Calculated properties

formula & system & method & local spin population from Voronoi analysis [electrons] \\
\hline
Si & Mn_i, charge 0, spin 3/2, about C3v symmetry, nucleus: Si with 4 Si at 2.35 to 2.36 Å, 4.5 Å from the atom with the most spin, mean of 6 alike & PBEsol on HSE06 geometries & 0.002 \\